Compound & Symmetry & Method & Theoretical smallest direct gap [eV] \\
\hline
Al4ZrGeS10 & Amm2 & AM05 & 0.801 \\